DFT-r2SCAN gives RbAgAlF6 (C2) (on the lattice of RbAgGaF6) (remark: without LO-TO splitting) an ω$_{max}$(Γ) of 611 1/cm.

HSE06+D3(BJ) predicts that Hf$_{2}$GeS$_{4}$Se$_{2}$ (Cm, monoclinic) ([010] axis strained uniaxially by -1%) (remark: without LO-TO splitting) has an ω$_{max}$(Γ) of 371 1/cm.